With r2SCAN+rVV10, we obtain for amorphous TaZrYScOx (Ta:Zr:Y:Sc = 36:28:20:16) (remark: a learned potential made the glass) a harmonic heat capacity (100 K) of 0.156 J/(g K), a harmonic heat capacity (150 K) of 0.238 J/(g K), a harmonic heat capacity (200 K) of 0.301 J/(g K), a harmonic heat capacity (250 K) of 0.348 J/(g K), a harmonic heat capacity (300 K) of 0.383 J/(g K) and a harmonic heat capacity (400 K) of 0.427 J/(g K). With r2SCAN+rVV10, we obtain for amorphous Hf-Al-Sr-O-N (cation ratio Hf:Al:Sr = 54:23:23, N/(N+O) = 0.5) (remark: a learned potential made the glass) a harmonic heat capacity (100 K) of 0.135 J/(g K), a harmonic heat capacity (150 K) of 0.195 J/(g K), a harmonic heat capacity (200 K) of 0.242 J/(g K), a harmonic heat capacity (250 K) of 0.278 J/(g K), a harmonic heat capacity (300 K) of 0.305 J/(g K) and a harmonic heat capacity (400 K) of 0.341 J/(g K). With r2SCAN+rVV10, we obtain for amorphous Si-La-B-O-N (cation ratio Si:La:B = 81:10:9, N/(N+O) = 0.77) (remark: a learned potential made the glass) a harmonic heat capacity (500 K) of 0.803 J/(g K) and a harmonic heat capacity (600 K) of 0.860 J/(g K). Calculations on amorphous Al54Hf46 oxynitride with 44% N with r2SCAN+rVV10 (remark: a learned potential made the glass) yield a harmonic heat capacity (100 K) of 0.128 J/(g K), a harmonic heat capacity (150 K) of 0.202 J/(g K), a harmonic heat capacity (200 K) of 0.265 J/(g K), a harmonic heat capacity (250 K) of 0.316 J/(g K), a harmonic heat capacity (300 K) of 0.356 J/(g K) and a harmonic heat capacity (400 K) of 0.409 J/(g K). With r2SCAN+rVV10, we obtain for amorphous HfTaZrOx (Hf:Ta:Zr = 57:29:14) (remark: a learned potential made the glass) a harmonic heat capacity (500 K) of 0.346 J/(g K) and a harmonic heat capacity (600 K) of 0.358 J/(g K). With r2SCAN+rVV10, we obtain for amorphous YO (atomic ratio Y:O = 40:60) (remark: a learned potential made the glass) a harmonic heat capacity (100 K) of 0.192 J/(g K), a harmonic heat capacity (150 K) of 0.293 J/(g K), a harmonic heat capacity (200 K) of 0.366 J/(g K), a harmonic heat capacity (250 K) of 0.415 J/(g K), a harmonic heat capacity (300 K) of 0.449 J/(g K) and a harmonic heat capacity (400 K) of 0.488 J/(g K). With r2SCAN+rVV10, we obtain for amorphous SnInWOx (Sn:In:W = 47:44:9) (remark: a learned potential made the glass) a harmonic heat capacity (500 K) of 0.420 J/(g K) and a harmonic heat capacity (600 K) of 0.433 J/(g K). With r2SCAN+rVV10, we obtain for amorphous Ti45Nb40Sc10Zr5 oxide (remark: a learned potential made the glass) a harmonic heat capacity (500 K) of 0.677 J/(g K) and a harmonic heat capacity (600 K) of 0.702 J/(g K). Calculations on amorphous hafnium titanium tellurium oxide (Hf0.18Ti0.07Te0.75O2) with r2SCAN+rVV10 (remark: a learned potential made the glass) yield a harmonic heat capacity (500 K) of 0.412 J/(g K) and a harmonic heat capacity (600 K) of 0.425 J/(g K). With r2SCAN+rVV10, we obtain for amorphous Hf42Ti31Al15Zr12 oxide (remark: a learned potential made the glass) a harmonic heat capacity (100 K) of 0.149 J/(g K), a harmonic heat capacity (150 K) of 0.234 J/(g K), a harmonic heat capacity (200 K) of 0.302 J/(g K), a harmonic heat capacity (250 K) of 0.355 J/(g K), a harmonic heat capacity (300 K) of 0.393 J/(g K) and a harmonic heat capacity (400 K) of 0.444 J/(g K). With r2SCAN+rVV10, we obtain for amorphous InWZnOx (In:W:Zn = 74:18:8) (remark: a learned potential made the glass) a harmonic heat capacity (500 K) of 0.406 J/(g K) and a harmonic heat capacity (600 K) of 0.419 J/(g K). Calculations on amorphous Ge–Te–Se (34 at.% Ge, 20 at.% Te and 46 at.% Se) with r2SCAN+rVV10 (remark: a learned potential made the glass) yield a harmonic heat capacity (100 K) of 0.202 J/(g K), a harmonic heat capacity (150 K) of 0.240 J/(g K), a harmonic heat capacity (200 K) of 0.258 J/(g K), a harmonic heat capacity (250 K) of 0.268 J/(g K), a harmonic heat capacity (300 K) of 0.274 J/(g K) and a harmonic heat capacity (400 K) of 0.280 J/(g K).